First-principles data

Fe3 Mn1 Ni4 (space group P2/m) (biaxially strained by +0.75% in the (001) plane) was studied in DFT (PBEsol), where its net spin moment equals 1.51 μ_B/atom.
Fe1 La2 O6 Ti1 (space group P4/mmm) was studied in DFT (PBE), where its length of lattice vector a equals 5.592 Å, its c-axis lattice parameter equals 3.911 Å, its mass per unit volume equals 6.482 g cm⁻³ and its mean nearest-neighbour distance equals 2.111 Å.
Within PET-OMat-S (machine-learned potential), Ca1 Sn1 (space group Cmcm) is found to have a formation enthalpy of -0.66 eV atom⁻¹. Experimentally, Ca1 Sn1 (Cmcm) has a formation enthalpy of -0.824 eV/atom (298 K).
Pb2HfZrO6 (space group P4/mmm) was studied in SevenNet-0 (machine-learned potential), where its formation enthalpy equals -2.49 eV atom⁻¹.
Al2 O6 Sr1 Zr1 (space group R32) was studied in DFT (PBE), where its length of lattice vector a equals 5.317 Å, its c-axis lattice parameter equals 12.95 Å, its mass per unit volume equals 5.167 g cm⁻³ and its mean nearest-neighbour distance equals 1.978 Å.
Within r2SCAN+D3(BJ), Mo1 Nb1 S5 Te3 W2 (space group Pm) is found to have a calculated electronic band gap of 0.00 eV.
Al1 Li1 S2 (space group R-3m) was studied in DFT-LDA, where its calculated electronic band gap equals 2.39 eV.
Co2 Pd1 Si6 (space group P-3m1) (biaxially strained by -3% in the (10-10) plane) was studied in DFT-LDA, where its DOS within ~0.2 eV of EF equals 0.266 states/eV per atom, its elastic strain energy equals 14.15 meV atom⁻¹ and its mean biaxial stress (tension positive) equals -5.413 GPa.